## intermediate on the gas-phase ligand-exchange pathway RhCl₃ + Al(N(CH₃)₂)3 -> Rh(N(CH₃)₂)Cl₂ + Al(N(CH₃)₂)2Cl, singlet, with both the old and the new bonds
ωB97X-D3(BJ) results
additional inter-reactant Rh–N bond distance: 2.15 angstrom
Mayer bond order of the additional Rh–N bond between the two reactants: 0.50
total Hirshfeld charge of the reactant 1 fragment: -0.29 e